With r²SCAN, with a core hole, we obtain for MnCoB3 (Cmcm) (element: B) an average B 1s binding energy (core-hole method) of 187.95 eV and a range of B 1s core-level binding energies across sites of 0.12 eV.